DFT results

Task: estimate the HSE06 hybrid DFT result for the $\mathrm{F_{O}}$–$\mathrm{In_{Hf}}$ center in m-HfO$_2$ (charge -1, spin 1/2, on the O site with 3 Hf at a mean 2.08 Å, about C1 symmetry, nucleus: Hf with 7 O at 2.06 to 2.24 Å, 4.01 Å from the atom with the most spin) (remark: this charge is never the stable one; the isotropic part lacks core polarization).
Answer: ¹⁷⁷Hf isotropic hyperfine parameter a$_{iso}$ 8.10 MHz and axial part (A∥ − A$_{iso}$)/2 of the ¹⁷⁷Hf hyperfine tensor 0.72 MHz